| crystal | symmetry | case | measured | functional | remark | result |
|---|---|---|---|---|---|---|
| 51R-SiC | R3m | - | SiC (3C, F-43m): Debye temperature = 1200 K (300 K); SiC (zincblende, F-43m): zone-centre LO phonon = 962 cm⁻¹ (298 K) | r2SCAN | - | highest phonon frequency 978 cm-1; highest longitudinal phonon frequency at gamma 978 cm-1; mean phonon frequency 602 cm-1; Debye temperature of the mean phonon frequency 1155 K; widest phonon gap 108 cm-1; zero point energy 112.0 meV/atom |
| BaSnSi2O6 | Cmcm | holes | - | r2SCAN + SOC | The holes are so heavy that they may hop rather than move in bands, which the calculation assumes | Seebeck coefficient at 300 K (doping 1e+18 per cm³) 761 μV/K; Seebeck coefficient at 300 K (doping 1e+19 per cm³) 563 μV/K; Seebeck coefficient at 300 K (doping 1e+20 per cm³) 365 μV/K; Seebeck coefficient at 300 K (doping 1e+21 per cm³) 169 μV/K |